Computed values

ReCa2NaO6 (space group P21/c); r2SCAN shifted to the HSE06 gap; direct absorption onset at α = 1 μm⁻¹: 3.85 eV; calculated offset of the absorption onset above the band gap: 0.23 eV; direct absorption onset at α = 10 μm⁻¹: 4.11 eV; direct optical absorption coefficient α at λ = 589 nm: 0.00 per μm; maximum theoretical PV efficiency for a 0.5-micrometer-thick absorber (direct absorption only): 0.2 %
AuCuLa4 (space group Pnma); r2SCAN; free-carrier plasma frequency: 2.05 eV; Fermi velocity v_F (rms): 2.16 ×10⁵ m/s; product of electrical resistivity ρ and carrier mean free path λ: 28.5 ×10⁻¹⁶ Ω m²; plasma frequency along the direction where it is lowest: 1.15 eV; ħω_p (max): 2.65 eV; resistivity–mean free path product along the best axis: 18.5 ×10⁻¹⁶ Ω m²